Q: What does HSE06 hybrid DFT give for C interstitial near the interface of SiO2 on both c-plane faces of 4H-SiC (model no. 3) (4.9 Å into the amorphous SiO2 from interface 1, the Si face, (0001), of 4H-SiC against SiO2, bonded to 1 O + 1 Si at charge +2, bonded to 1 O + 2 Si at charge -1) (remark: one site in one model; a metastable level; includes a wider rearrangement of the stack; this method missed its lab check; includes rebonding)?
A: The vertical +1 → 0 trap level referenced to the VBM of 4H-SiC is 2.52 eV, the Franck-Condon relaxation energy in charge state 0 after the vertical transition from +1 is 2.43 eV and the configuration-coordinate difference ΔQ between the +1 and 0 charge states is 15.5 amu^½ Å.